DFT results

| compound | space group | case | method | remark | surface energy [J/m^2] | experiment |
|---|---|---|---|---|---|---|
| gallium(III) antimonide (GaSb) | #136 | (001)-oriented surface, 6.5 Å film | DFT (PBEsol) | - | 0.49 | - |
| (101) Co₆BaAs₄ surface | #139 | 3.7 Å film | DFT (PBEsol) | doubtful | 1.37 | - |
| Ba2InO3F | P4/nmm | (100) surface, 10.4 Å film | HSE06 hybrid DFT | - | 0.70 | - |
| Cd4ZnS5 | Imm2 | (100) surface, 8.1 Å film | PET-OMat-S (machine-learned potential) | - | 0.34 | - |
| (010) FeTiSi surface | #62 | 7.7 Å film | MACE-MPA-0 (machine-learned potential) | - | 2.54 | - |
| (001) Fe₄HfGe₆ surface | #121 | 8.6 Å film | PET-OMat-S (machine-learned potential) | - | 1.51 | - |
| Sc5SnBi4 | I4/m | (100) surface, 9.4 Å film | r2SCAN meta-GGA | - | 0.81 | - |
| (001) Ga₃Ni₂Ca₂ surface | #12 | 12.3 Å film | GAM | - | 1.06 | - |
| NaLiZnSe2 | C2/m | (110) surface, 15.2 Å film | HSE06 hybrid DFT | - | 0.46 | - |
| (110) NiCrN₂ surface | #122 | 9.1 Å film | r2SCAN meta-GGA | doubtful: it includes the strain energy of another functional's geometry | 1.86 | - |
| (101̄0) Sn₃IrLa₃Ge₂ surface | #189 | 19.8 Å film | DFT (PBEsol) | doubtful: the cells may differ in a second way, such as a distortion that only some of them made, so their differences needn't come from the stated change | 0.70 | - |
| (010) Tl₃Cs₂Cl₅ surface | #12 | 6.8 Å film | HSE06 hybrid DFT | - | 0.15 | - |
| (101) Al₂Ru₃Mo surface | #123 | 8.5 Å film | HISS | doubtful: it includes the strain energy of another functional's geometry | 3.22 | - |
| TlPtAsO6 | P312 | (11-20) surface, 10.2 Å film | DFT-LDA | doubtful: it includes the strain energy of another functional's geometry | 1.65 | - |
| (100) Nb₄N₅ surface | #87 | 13.7 Å film | r2SCAN meta-GGA | - | 1.99 | - |
| (112̄0) NiPdCo₄ surface | #187 | 6.3 Å film | WC | doubtful: it includes the strain energy of another functional's geometry | 2.82 | - |
| (100) RaPo₃ surface | #127 | 12.3 Å film | r2SCAN meta-GGA | - | 0.26 | - |
| (110) Bi₂SnIn₂Ca surface | #26 | 8.6 Å film | DFT (PBEsol) | doubtful: the cells may differ in a second way, such as a distortion that only some of them made, so their differences needn't come from the stated change | 0.45 | - |
| (100) La₂CaO₂ surface | #139 | 8.2 Å film | HSE12 | doubtful: it includes the strain energy of another functional's geometry | 0.58 | - |
| manganese diantimonide (MnSb₂) | #205 | (111)-oriented surface, 11.2 Å film | vdW-DF-cx | doubtful: it includes the strain energy of another functional's geometry | 0.95 | - |
| (110) SnPb₃Se₄ surface | #123 | 15.1 Å film | SCAN+rVV10 | doubtful: it includes the strain energy of another functional's geometry | 0.25 | - |
| (101̄0) Cu₂AgSrSb₂ surface | #164 | 7.6 Å film | r2SCAN meta-GGA | - | 0.73 | - |
| (0001) Au₃Ba₄ surface | #166 | 9.1 Å film | DFT (PBEsol) | - | 0.34 | - |
| (100) Ga₂MgSiAs₄ surface | #121 | 11.5 Å film | r2SCAN meta-GGA | - | 1.29 | - |
| (101̄0) Ag₂LaLiP₂ surface | #164 | 14.8 Å film | HSE06 hybrid DFT | doubtful: it includes the strain energy of another functional's geometry | 1.17 | - |
| (100) CrBaS₂ surface | #129 | 4.5 Å film | DFT (PBEsol) | - | 0.60 | - |
| (112̄0) alpha-diiron trioxide surface | - | 7.0 Å film | r2SCAN meta-GGA | - | 1.60 | Fe2O3 (R-3c): mean surface energy = 1.35 J/m² (300 K) |
| TaSi2C3 | Cmc21 | (110) surface, 4.9 Å film | HSE06 hybrid DFT | doubtful: it includes the strain energy of another functional's geometry | 2.38 | - |
| In4AlAs2Sb3 | Imm2 | (100) surface, 4.4 Å film | DFT-LDA | doubtful: it includes the strain energy of another functional's geometry | 0.53 | - |
| wolframite-type GaTaO4 | P2/c | (010) surface, 16.7 Å film | SOGGA | doubtful: it includes the strain energy of another functional's geometry | 1.43 | - |
| Ni3Si | Pm-3m | (311) surface, 6.3 Å film | r2SCAN+rVV10 | - | 2.82 | - |
| (101) gamma-CuTi-type AgTi surface | - | 8.1 Å film | MACE-MPA-0 (machine-learned potential) | - | 1.46 | - |